{"formula": "LaBiFe2O6", "sg": "R3", "xc": "r2SCAN", "formation enthalpy [eV atom⁻¹]": -2.12}
{"formula": "BaMg2In2N4", "sg": "No. 156", "xc": "r2SCAN", "formation enthalpy [eV atom⁻¹]": -0.49}
{"formula": "NbVMnH", "sg": "No. 12", "xc": "PBEsol", "formation enthalpy [eV atom⁻¹]": -0.16}
{"formula": "NbV2Mn4Ga", "sg": "I4/mmm", "xc": "r2SCAN", "formation enthalpy [eV atom⁻¹]": -0.17}
{"formula": "ZnHfRuO6", "sg": "No. 102", "xc": "r2SCAN", "formation enthalpy [eV atom⁻¹]": -1.93}
{"formula": "arsenolite (As4O6)", "sg": "No. 227", "xc": "r2SCAN", "formation enthalpy [eV atom⁻¹]": -1.26, "experiment": "formation enthalpy = -313.94 kcal/mol (octahedral crystals, 298 K)"}
{"formula": "BiAlO3", "sg": "No. 9", "xc": "r2SCAN", "formation enthalpy [eV atom⁻¹]": -2.27}
{"formula": "CaFe2ScN3", "sg": "No. 11", "xc": "r2SCAN", "formation enthalpy [eV atom⁻¹]": -0.89}